Calculations on the Hg_{Sn} defect in rutile SnO₂ (space group P4₂/mnm) (charge -1, spin 1/2, about C2h symmetry, nucleus: Sn with 6 O at 2.05 to 2.07 Å, 6.73 Å from the atom with the most spin, mean of 2 alike) with r2SCAN on HSE06 geometries (remark: the isotropic part lacks core polarization) yield an isotropic ¹¹⁹Sn hyperfine coupling a of -33.4 MHz and an axial ¹¹⁹Sn hyperfine coupling b (A∥ = a + 2b) of -2.92 MHz.